Relaxed structures from a DFT study of AlHCl2 adsorbed on Al/Ru-terminated RuAl(110)

They can include metastable forms and reference structures, such as a clean host or a free molecule. Learned potentials proposed many of the starting structures, and made any amorphous part.

A slab (Al33Cl2HRu32), relaxed in rev-vdW-DF2 with the first 32 atoms held:
68
Lattice="10.3674 0 0 -3.4558 9.7744 0 0 0 22.5" pbc="T T F"
Ru 0.864 1.222 6
Al 3.456 1.222 6
Ru 6.048 1.222 6
Al 8.639 1.222 6
Al 0 3.665 6
Ru 2.592 3.665 6
Al 5.184 3.665 6
Ru 7.776 3.665 6
Ru -0.864 6.109 6
Al 1.728 6.109 6
Ru 4.32 6.109 6
Al 6.912 6.109 6
Al -1.728 8.553 6
Ru 0.864 8.553 6
Al 3.456 8.553 6
Ru 6.048 8.553 6
Al 0 0 8.116
Ru 2.592 0 8.116
Al 5.184 0 8.116
Ru 7.776 0 8.116
Ru -0.864 2.444 8.116
Al 1.728 2.444 8.116
Ru 4.32 2.444 8.116
Al 6.912 2.444 8.116
Al -1.728 4.887 8.116
Ru 0.864 4.887 8.116
Al 3.456 4.887 8.116
Ru 6.048 4.887 8.116
Ru -2.592 7.331 8.116
Al 0 7.331 8.116
Ru 2.592 7.331 8.116
Al 5.184 7.331 8.116
Ru 0.862 1.226 10.212
Al 3.458 1.222 10.198
Ru 6.054 1.216 10.209
Al 8.649 1.242 10.228
Ru 2.587 3.669 10.207
Al 5.183 3.665 10.214
Ru 7.775 3.654 10.21
Ru -0.848 6.11 10.213
Al 1.729 6.11 10.214
Ru 4.32 6.11 10.215
Al 6.913 6.11 10.206
Al 3.453 8.547 10.215
Al -1.729 8.55 10.214
Ru 0.866 8.552 10.208
Ru 6.04 8.555 10.208
Al -0.014 3.654 10.273
Ru 2.617 0.017 12.287
Ru 7.786 0.003 12.281
Ru 4.312 2.409 12.289
Al 1.71 2.47 12.299
Al 6.885 2.457 12.334
Ru 6.035 4.905 12.297
Al 8.623 4.899 12.253
Al -0.012 7.339 12.348
Ru 2.599 7.323 12.299
Ru 7.749 7.343 12.298
Al 1.754 9.748 12.338
Al -3.43 9.773 12.317
Ru 0.899 4.932 12.436
Al 3.462 4.856 12.352
Al 5.17 7.34 12.351
Ru 9.445 2.424 12.45
H 1.41 5.041 14.044
Al -0.226 4.136 14.432
Cl -0.402 1.984 14.956
Cl -1.123 5.229 16.013

A slab (Al33Cl2HRu32), relaxed in rev-vdW-DF2 with the first 32 atoms held:
68
Lattice="10.3674 0 0 -3.4558 9.7744 0 0 0 22.5" pbc="T T F"
Ru 0.864 1.222 6
Al 3.456 1.222 6
Ru 6.048 1.222 6
Al 8.639 1.222 6
Al 0 3.665 6
Ru 2.592 3.665 6
Al 5.184 3.665 6
Ru 7.776 3.665 6
Ru -0.864 6.109 6
Al 1.728 6.109 6
Ru 4.32 6.109 6
Al 6.912 6.109 6
Al -1.728 8.553 6
Ru 0.864 8.553 6
Al 3.456 8.553 6
Ru 6.048 8.553 6
Al 0 0 8.116
Ru 2.592 0 8.116
Al 5.184 0 8.116
Ru 7.776 0 8.116
Ru -0.864 2.444 8.116
Al 1.728 2.444 8.116
Ru 4.32 2.444 8.116
Al 6.912 2.444 8.116
Al -1.728 4.887 8.116
Ru 0.864 4.887 8.116
Al 3.456 4.887 8.116
Ru 6.048 4.887 8.116
Ru -2.592 7.331 8.116
Al 0 7.331 8.116
Ru 2.592 7.331 8.116
Al 5.184 7.331 8.116
Ru 0.873 1.216 10.218
Al 3.457 1.203 10.216
Ru 6.053 1.23 10.224
Al 8.64 1.238 10.242
Al 0.004 3.669 10.165
Ru 2.592 3.656 10.216
Al 5.175 3.672 10.203
Ru 7.764 3.673 10.209
Ru -0.873 6.103 10.207
Al 1.724 6.1 10.211
Ru 4.314 6.112 10.219
Al 6.911 6.124 10.215
Al -1.714 8.543 10.248
Ru 0.869 8.549 10.209
Al 3.452 8.553 10.207
Ru 6.051 8.562 10.223
Al 10.3 0.07 12.284
Ru 4.325 2.439 12.283
Ru -0.825 2.537 12.345
Al 6.917 2.467 12.308
Ru 0.825 4.805 12.281
Ru 6.016 4.902 12.286
Al 0.059 7.261 12.3
Ru 2.603 7.308 12.287
Al 1.759 2.387 12.369
Al 3.427 4.873 12.355
Al 8.591 4.928 12.351
Ru -2.552 7.332 12.366
Al 5.211 7.354 12.364
Ru -0.834 9.716 12.37
Ru 4.263 9.738 12.416
Al 1.707 9.761 12.352
H 4.253 9.269 14.017
Al 8.631 1.26 14.247
Cl -2.308 8.943 14.233
Cl 8.686 1.459 16.34
